Computed values

At the r2SCAN level, the Bi$_{Si}$-N$_{i}$ complex in c-silicon (charge +1, Cs symmetry, local vibrational mode: the highest of 3) shows a harmonic wavenumber shift Δν for ¹⁵N-for-¹⁴N substitution at the defect's nitrogen atom of -24.9 cm-1.
At the RPBE level, HF on the 0.5 ML threefold-O (2×1) precovered Mo(110) surface (coverage 0.89 per nm², reacted: split into F (on Mo) and H (on Mo), 1 F-H bond opened) (remark: not checked against measurements; other products may be lower) shows a reactive chemisorption energy, gas-phase reference (negative = exothermic) of -0.86 eV.